Computed values

tetragonal titanium cobalt tin antimonide Ti10CoSnSb4 (I422, #97) by r2SCAN -> C11 242 GPa, C12 95.9 GPa, C13 64.6 GPa, C33 208 GPa, C44 52.1 GPa, C66 88.1 GPa
monoclinic intermetallic In2Ga3Bi (C2/m, #12) by r2SCAN (remark: elastically unstable) -> C11 58.1 GPa, C12 27.3 GPa, C13 31.3 GPa, C22 64.1 GPa, C23 28.7 GPa, C33 60.4 GPa
monoclinic calcium uranium oxide Ca3UO6 (P21/c, #14) by r2SCAN -> C44 57.5 GPa, C55 48.9 GPa, C66 47.9 GPa, C15 -6.0 GPa, C25 -5.2 GPa, C35 11.0 GPa
orthorhombic intermetallic IrAg2Zn8 (Immm, #71) by r2SCAN -> C11 186 GPa, C12 87.7 GPa, C13 107 GPa, C22 136 GPa, C23 91.1 GPa, C33 124 GPa